SrRuSn3 in I4mm | r2SCAN meta-GGA | density of states N(E) averaged over approximately E_F ± 0.2 eV: 0.685 states/eV per atom
(010) monoclinic Y6GaTe5 surface in No. 12, 12.8 Å thin film | r2SCAN meta-GGA | density of states N(E) averaged over approximately E_F ± 0.2 eV: 0.605 states/eV per atom
(100) tetragonal BaPt2Ga2 surface in No. 129, 8.9 Å thin film | HISS | density of states N(E) averaged over approximately E_F ± 0.2 eV: 0.371 states/eV per atom
(010) monoclinic In2PSb surface in No. 11, 8.3 Å thin film | HSE06 hybrid DFT (remark: doubtful) | density of states N(E) averaged over approximately E_F ± 0.2 eV: 0.349 states/eV per atom
(110) tetragonal Hf2Ru surface in No. 123, 6.8 Å thin film | r2SCAN meta-GGA | density of states N(E) averaged over approximately E_F ± 0.2 eV: 0.775 states/eV per atom
(110) orthorhombic Au8Ag3Ga2 surface in No. 65, 13.9 Å thin film | HSE06 hybrid DFT | density of states N(E) averaged over approximately E_F ± 0.2 eV: 0.225 states/eV per atom
La2PdGa10 in I4/mmm, (101) surface, 12.9 Å film | HSE06 hybrid DFT | density of states N(E) averaged over approximately E_F ± 0.2 eV: 0.262 states/eV per atom
(110) tetragonal Y4RuNi3 surface in No. 123, 7.1 Å thin film | r2SCAN meta-GGA | density of states N(E) averaged over approximately E_F ± 0.2 eV: 0.859 states/eV per atom
(10-10) hexagonal Y2FeCo3 surface in No. 194, 4.4 Å thin film | HSE06 hybrid DFT (remark: doubtful: the cells may be in different spin or electronic states, so their differences needn't come from the stated change) | density of states N(E) averaged over approximately E_F ± 0.2 eV: 0.200 states/eV per atom | spin polarization P close to the Fermi level: 50.36 % | maximum local spin moment: 3.084 μ_B
(010) monoclinic Sc2FeSi2 surface in No. 12, 3.9 Å thin film | HSE06 hybrid DFT | density of states N(E) averaged over approximately E_F ± 0.2 eV: 0.536 states/eV per atom
trigonal GeSeTe in No. 156, sheet, layer number N = 1 | DFT-LDA | density of states N(E) averaged over approximately E_F ± 0.2 eV: 0.591 states/eV per atom
(100) monoclinic TiPd2Au4 surface in No. 12, 13.5 Å thin film | mBEEF | density of states N(E) averaged over approximately E_F ± 0.2 eV: 0.520 states/eV per atom
(001) orthorhombic ScTi3 surface in No. 59, 20.9 Å thin film | r2SCAN meta-GGA | density of states N(E) averaged over approximately E_F ± 0.2 eV: 1.160 states/eV per atom
(101) tetragonal Rh4CuAl5 surface in No. 123, 11.6 Å thin film | HISS | density of states N(E) averaged over approximately E_F ± 0.2 eV: 0.238 states/eV per atom
ZrRu2Si2, (100) film, about 8 Å thick (on the ordered crystal's own axes), with Pd for the outermost Ru | rMS-RPBEl | density of states N(E) averaged over approximately E_F ± 0.2 eV: 0.584 states/eV per atom | spin polarization P close to the Fermi level: 13.10 % | maximum local spin moment: 0.280 μ_B
Co2Pt3Cu in P4/mmm, (110) surface, 7.6 Å film | EV93 | density of states N(E) averaged over approximately E_F ± 0.2 eV: 0.893 states/eV per atom | spin polarization P close to the Fermi level: -52.64 % | maximum local spin moment: 2.098 μ_B